DFT results

With HSE06, we obtain for S on O's site next to interstitial Cu in monoclinic HfO2 in P21/c (charge 0, spin 1/2, on the O site with 3 Hf at a mean 2.08 Å, about C1 symmetry, nucleus: S with 1 Cu at 2.20 Å and 3 Hf at 2.42 to 2.54 Å, part of the defect, 2.2 Å from the atom with the most spin) (remark: this charge is never the stable one; the isotropic part lacks core polarization) an isotropic hyperfine parameter a for ³³S of 2.39 MHz and an anisotropic ³³S hyperfine parameter b (A∥ = a + 2b) of 0.75 MHz.
With PBEsol on HSE06 geometries, we obtain for S on N's site next to S on N's site in wurtzite AlN in P63mc (charge -1, spin 1/2, about Cs symmetry, nucleus: S with 4 Al at 2.21 to 2.25 Å, part of the defect, 2.25 Å from the atom with the most spin) (remark: the isotropic part lacks core polarization) an isotropic hyperfine parameter a for ³³S of -0.01 MHz and an anisotropic ³³S hyperfine parameter b (A∥ = a + 2b) of 0.00 MHz.
With r2SCAN on HSE06 geometries, we obtain for S on O's site in monoclinic ZrO2 in P21/c (charge +3, spin 1/2, on the O site with 3 Zr at a mean 2.09 Å, about C1 symmetry, nucleus: S with 1 O at 1.64 Å and 4 Zr at 2.52 to 3.09 Å, part of the defect and with the most spin) (remark: this charge is never the stable one; the isotropic part lacks core polarization) an isotropic hyperfine parameter a for ³³S of 120 MHz and an anisotropic ³³S hyperfine parameter b (A∥ = a + 2b) of 56.3 MHz.